DFT results

r2SCAN + SOC predicts that Al1 K1 Te2 (I4/mcm) has an energy separation of the spin-split valence bands of 0.00 meV, a valence-band spin-splitting coefficient α of 0.00 eV Å, a SOC-induced conduction-band spin splitting of 0.00 meV and a conduction-band spin-splitting coefficient α of 0.00 eV Å.

DFT-r2SCAN predicts that Mg1 Ni10 Y1 (Pmmm) has a dNN(Ni–Ni) of 2.36 angstrom, a nearest-neighbour Mg–Ni distance of 2.66 angstrom and a nearest-neighbour Y–Ni distance of 2.79 angstrom.

DFT-r2SCAN predicts that Ca3 Pd2 Pt1 (Cmmm) (remark: metallic, and in good metals electrons carry most of the heat) has a bulk/shear modulus ratio of 2.76, a compressional wave velocity of 3.80 km s⁻¹, a transverse speed of sound of 1.88 km s⁻¹, an average sound speed v_avg of 2.11 km s⁻¹, a ΘD of 226 K and a glass limit of κ_lat of 0.55 W/(m K).

r2SCAN+rVV10 predicts that C14H19N3O3 (P-1) has a m*_DOS (electrons) of 7.9 m_0, an effective DOS Nc (T = 300 K) of 5.6e+20 per cm³, a CB1–CB2 separation of 0.05 eV, a hole eff. mass of 12 m_0, a valence band DOS mass of 12 m_0 and a NV (300 K) of 9.9e+20 per cm³.